{"compound": "LaY3Sc4O12", "space_group": "Pm", "system": "T = 600 K", "method": "r2SCAN", "lattice thermal conductivity (a) [W/(m K)]": 1.9, "lattice thermal conductivity (b) [W/(m K)]": 1.7, "lattice thermal conductivity (c) [W/(m K)]": 1.9}
{"compound": "cubic Laves phase NbCr2", "system": "T = 600 K", "method": "r2SCAN", "remark": "metallic, and in good metals electrons carry most of the heat; by r2SCAN, their part is 13 W/(m K) at 300 K; the lattice part leaves out scattering by electrons, so may be too high", "lattice thermal conductivity [W/(m K)]": 20, "isotopically pure lattice thermal conductivity [W/(m K)]": 20, "lattice thermal conductivity in 100 nm grains [W/(m K)]": 14, "lattice thermal diffusivity [mm²/s]": 6.7, "isochoric heat capacity [MJ/(m³ K)]": 2.94, "heat capacity weighted anharmonic linewidth percent of frequency": 0.51}